| Formula | System | Method | Remark | Result |
|---|---|---|---|---|
| hcp-Ru STGB (11-24)[1-100] with W solute | Γ = 1/0.65 atoms/nm² | r²SCAN | only its sign was checked against measurements; the host has moments that may be an artifact | Rice-Wang strengthening energy per solute atom (positive = strengthening, negative = embrittling), solute in its most stable site on either fracture surface -0.13 eV; Δ(2γ_int), solute at its most stable site on either fracture surface -0.03 J/m^2 |
| H at the coincidence interface between Cu(111) and bcc Ta(110) | 0.78 nm² of interface per solute atom, supercell with 14:10 surface cells, rotation angle 10.2°, in-plane strains in Ta of 3.1% and -2.7% | RPBE | the same calculation in r2SCAN missed its lab check; an idealized interface, with no sites tried inside the Ta; the conductor would break within itself first | change in Griffith work of interfacial separation per solute atom (Rice-Wang, negative if embrittling), solute on the copper fracture surface 0.12 eV |
| Zn segregant at the N-terminated Cu(111)/WC-type TaN(0001) coincidence interface | interfacial solute density of one atom per 0.66 nm², 4:3 surface cells in coincidence at 30°, TaN side strained by -0.6% and -0.6% | GGA-PBEsol | the same calculation in r2SCAN missed its lab check; an idealized interface, with no sites tried inside the TaN; the fracture surfaces are metastable | change in Griffith work of interfacial separation per solute atom (Rice-Wang, negative if embrittling), solute on the copper fracture surface -0.21 eV |
| Mg at the coincidence interface of Ru(0001) with β-Si3N4(0001) | one solute atom per 1.58 nm², matched at 25:3 surface cells, rotated by 30°, Si3N4 strained by 2.6% and 2.6% | RPBE | the same calculation in r2SCAN missed its lab check; an idealized interface, with no sites tried inside the Si3N4 | change in Griffith work of interfacial separation per solute atom (Rice-Wang, negative if embrittling), solute on the ruthenium fracture surface -0.03 eV |
| O_i at the CoSi2(111)/Ti(0001) CSL interface (Si-terminated CoSi2) | 0.86 nm² of interface per solute atom, supercell with 7:12 surface cells, rotation angle 10.9°, in-plane strains in Ti of -2.2% and -2.2% | GGA-PBEsol | the same calculation in r2SCAN missed its lab check; an idealized interface, with no sites tried inside the Ti; the partner has distorted; the fracture surfaces are metastable; the interface was relaxed in a higher electronic state; the conductor would break within itself first | change in Griffith work of interfacial separation per solute atom (Rice-Wang, negative if embrittling), solute on the titanium fracture surface -0.34 eV |
| sulfur on Sc sites in the Al3Sc(111) / Ti-terminated TiN(111) coincidence interface | interfacial solute density of one atom per 0.87 nm², 1:4 surface cells in coincidence at 0°, TiN side strained by -3.4% and -3.4% | RPBE | the same calculation in r2SCAN missed its lab check; an idealized interface, with no sites tried inside the TiN; the conductor would break within itself first | ΔW_sep per solute atom (Rice-Wang), solute on the Al3Sc fracture surface, negative for embrittlement 0.16 eV |
| N at the Cu(111)/N-terminated TiN(111) coincidence interface | interfacial solute density of one atom per 0.66 nm², 4:3 surface cells in coincidence at 30°, TiN side strained by -2.4% and -2.4% | GGA-PBEsol | the same calculation in r2SCAN missed its lab check; an idealized interface, with no sites tried inside the TiN | change in Griffith work of interfacial separation per solute atom (Rice-Wang, negative if embrittling), solute on the copper fracture surface -0.66 eV |
| interstitial C at the coincidence interface of B20 CoSi(001) with Ta-terminated WC-type TaN(0001) | interfacial solute density of one atom per 1.54 nm², 8:21 surface cells in coincidence at 0°, TaN side strained by -0.5% and -1.5% | RPBE | the same calculation in r2SCAN missed its lab check; an idealized interface, with no sites tried inside the TaN; the interface was relaxed in a higher electronic state; a lower, rearranged form isn't counted; the host has moments that may be an artifact; the conductor would break within itself first | ΔW_sep per solute atom (Rice-Wang), solute on the CoSi fracture surface, negative for embrittlement 0.90 eV |
| Cl at the Σ13 (431)[-111] STGB in fcc Cu | Γ = 1/0.98 atoms/nm² | r²SCAN | only its sign was checked against measurements | Rice-Wang embrittlement energy per solute atom, signed negative for embrittlers and positive for cohesion enhancers, solute not redistributed after cleavage -2.84 eV; change in ideal work of separation per area, solute remaining where cleavage leaves it -0.47 J/m^2 |
| Cl on a Ni site at the Σ7 (321)[-111] symmetric tilt grain boundary of CsCl-structured NiAl | Γ = 1/0.92 atoms/nm² | r²SCAN | not checked against measurements | Rice-Wang strengthening energy per solute atom (positive = strengthening, negative = embrittling), solute in its most stable site on either fracture surface -4.10 eV; Δ(2γ_int), solute at its most stable site on either fracture surface -0.71 J/m^2; segregation energy at the free surface for the solute in its preferred site on either fracture surface, zero at a substitutional site in bulk NiAl (negative = segregates) -5.69 eV |
| Ti substituting for Ni at the (011) twin boundary in MnP-type NiSi | one solute atom per 0.66 nm² | GGA-PBEsol | not checked against measurements | Rice-Wang strengthening energy per solute atom (positive = strengthening, negative = embrittling), solute in its most stable site on either fracture surface -0.66 eV |
| niobium at the Σ13 (431)[-111] symmetric tilt boundary of body-centered cubic Mo | Γ = 1/1.01 atoms/nm² | GGA-PBEsol | only its sign in r2SCAN was checked against measurements | Rice-Wang strengthening energy per solute atom (positive = strengthening, negative = embrittling), solute in its most stable site on either fracture surface 0.10 eV |
| interstitial H at the coincidence interface of C54 TiSi2(001) with Ti-terminated TiN(111) | one solute atom per 1.38 nm², matched at 7:19 surface cells, rotated by 4.2°, TiN strained by -3.1% and -3.6%, with a the shortest axis and c the longest | r²SCAN | this method missed its lab check; an idealized interface, with no sites tried inside the TiN; may not be fully relaxed; the host has moments that may be an artifact; the interface was relaxed in a higher electronic state; the conductor would break within itself first | ΔW_sep per solute atom (Rice-Wang), solute on the TiSi2 fracture surface, negative for embrittlement 0.31 eV; change in interfacial work of separation ΔW_sep per area, solute on the TiSi2 side after fracture 0.04 J/m^2 |
| oxygen at the coincidence-lattice interface of ruthenium (0001) with the titanium-terminated (111) face of TiN | interfacial solute density of one atom per 1.01 nm², 16:13 surface cells in coincidence at 13.9°, TiN side strained by 0.3% and 0.3% | RPBE | the same calculation in r2SCAN missed its lab check; an idealized interface, with no sites tried inside the TiN; the conductor would break within itself first | ΔW_sep per solute atom (Rice-Wang), solute on the TiN fracture surface, negative for embrittlement -3.20 eV |
| C substituting for Si at the coincidence interface of Si-terminated CoSi2(111) with Si-terminated 3C-SiC(111) | one solute atom per 1.10 nm², matched at 9:13 surface cells, rotated by 13.9°, SiC strained by 1.5% and 1.5% | RPBE | the same calculation in r2SCAN missed its lab check; an idealized interface, with no sites tried inside the SiC | ΔW_sep per solute atom (Rice-Wang), solute on the CoSi2 fracture surface, negative for embrittlement 0.75 eV |
| interstitial H at the coincidence interface of C54 TiSi2(001) with bcc Ta(110) | one solute per 1.18 nm² of interface, 6:15 commensurate surface cells, twist angle 10.7°, in-plane strains of 1.6% and 0.2% in Ta, axes chosen so that a < b < c | RPBE | the same calculation in r2SCAN missed its lab check; an idealized interface, with no sites tried inside the Ta; the conductor would break within itself first | change in Griffith work of interfacial separation per solute atom (Rice-Wang, negative if embrittling), solute on the tantalum fracture surface -0.65 eV |